Simulation summary

Sb_2 on Si(100)-(2×1) fully terminated by H at one H per dimer atom, lowest-lying isomer found, unreacted with the support | rev-vdW-DF2 (remark: the same calculation in r2SCAN+rVV10 missed its lab check; rests on an intact structure that is metastable against reacting with the surface) | average adatom–adatom binding energy per atom of the cluster, isolated-adatom reference (positive = attractive) 1.31 eV | detachment energy of one atom to an isolated adatom 2.62 eV | energy released per atom on forming the adsorbed cluster from free gas-phase atoms (positive if exothermic) 1.80 eV
a 5-atom Ag cluster on bare rutile TiO2(110), lowest form found, unreacted with the surface | DFT-PBEsol (remark: the same calculation in r2SCAN+rVV10 missed its lab check; depends on the slab's thickness) | average adatom–adatom binding energy per atom of the cluster, isolated-adatom reference (positive = attractive) 1.07 eV | detachment energy of one atom to an isolated adatom 1.75 eV | E/atom above the bulk metal 1.08 eV | energy released per atom on forming the adsorbed cluster from free gas-phase atoms (positive if exothermic) 2.00 eV | energy required to break up into separate 3- and 2-atom clusters on the surface 0.98 eV
a 4-atom Ta cluster on α-cristobalite SiO2(101) with 2.4 OSiMe3 and 2.4 OH per nm², lowest form found, unreacted with the surface | DFT-PBEsol (remark: the same calculation in r2SCAN+rVV10 missed its lab check; an atom lies within the surface; may include a change of the surface itself; includes the cost of raising sunken adatoms to the surface; rests on an intact structure that is metastable against reacting with the surface; the flat form isn't level) | average adatom–adatom binding energy per atom of the cluster, isolated-adatom reference (positive = attractive) 4.34 eV
Mg_6 cluster on a 1T-HfS2 monolayer, lowest-lying isomer found, unreacted with the support | DFT-PBEsol (remark: the same calculation in r2SCAN+rVV10 missed its lab check) | average adatom–adatom binding energy per atom of the cluster, isolated-adatom reference (positive = attractive) -0.26 eV | detachment energy of one atom to an isolated adatom -0.44 eV | E/atom above the bulk metal 0.23 eV | energy released per atom on forming the adsorbed cluster from free gas-phase atoms (positive if exothermic) 1.49 eV | energy required to break up into separate 4- and 2-atom clusters on the surface 0.14 eV | energy required to break up into separate 3- and 3-atom clusters on the surface -0.18 eV
clean m-ZrO2(-111) surface with an adsorbed Co_3 cluster, lowest-lying isomer found, unreacted with the support | DFT-PBEsol (remark: the same calculation in r2SCAN+rVV10 missed its lab check; rests on an intact structure that is metastable against reacting with the surface) | average adatom–adatom binding energy per atom of the cluster, isolated-adatom reference (positive = attractive) 1.46 eV | detachment energy of one atom to an isolated adatom 2.32 eV
a 3-atom Sn cluster on bare CoSi2(111), ending in a Si-Co-Si trilayer, lowest form found, unreacted with the surface | r2SCAN+rVV10 (remark: this method missed its lab check) | average adatom–adatom binding energy per atom of the cluster, isolated-adatom reference (positive = attractive) -0.53 eV | detachment energy of one atom to an isolated adatom -0.35 eV | energy released per atom on forming the adsorbed cluster from free gas-phase atoms (positive if exothermic) 4.09 eV
a 5-atom Sn cluster on bare β-Si3N4(0001), lowest form found, unreacted with the surface | r2SCAN+rVV10 (remark: this method missed its lab check; the surface is metastable, as it has a lower form) | average adatom–adatom binding energy per atom of the cluster, isolated-adatom reference (positive = attractive) 0.42 eV | detachment energy of one atom to an isolated adatom 0.53 eV | energy released per atom on forming the adsorbed cluster from free gas-phase atoms (positive if exothermic) 4.43 eV | energy required to break up into separate 3- and 2-atom clusters on the surface 0.38 eV
a 4-atom Sn cluster on monolayer MoSe2, lowest form found, unreacted with the surface | r2SCAN+rVV10 (remark: this method missed its lab check; a much lower form may have been missed; the heaped form may be barely stable, or a saddle; the flat form isn't level) | average adatom–adatom binding energy per atom of the cluster, isolated-adatom reference (positive = attractive) 1.40 eV | detachment energy of one atom to an isolated adatom 2.16 eV | energy released per atom on forming the adsorbed cluster from free gas-phase atoms (positive if exothermic) 2.52 eV | energy required to break up into separate 2- and 2-atom clusters on the surface 2.43 eV
Sb_6 cluster adsorbed on Ir(111), lowest-lying isomer found, unreacted with the support | DFT-PBEsol (remark: the same calculation in r2SCAN+rVV10 missed its lab check; a larger cell may hold a lower, longer shape) | average adatom–adatom binding energy per atom of the cluster, isolated-adatom reference (positive = attractive) -0.23 eV | detachment energy of one atom to an isolated adatom -0.66 eV | energy released per atom on forming the adsorbed cluster from free gas-phase atoms (positive if exothermic) 4.73 eV | energy required to break up into separate 4- and 2-atom clusters on the surface -0.86 eV | energy required to break up into separate 3- and 3-atom clusters on the surface -0.94 eV
adsorbed Sb 4-mer on O-modified W(110) (2×1 adlayer, θ = 1/2, threefold-coordinated sites), lowest-lying isomer found, unreacted with the support | RPBE (remark: the same calculation in r2SCAN+rVV10 missed its lab check; a larger cell may hold a lower, longer shape; the flat form isn't level) | average adatom–adatom binding energy per atom of the cluster, isolated-adatom reference (positive = attractive) -0.31 eV | detachment energy of one atom to an isolated adatom -1.08 eV | energy released per atom on forming the adsorbed cluster from free gas-phase atoms (positive if exothermic) 2.35 eV | energy required to break up into separate 2- and 2-atom clusters on the surface -1.06 eV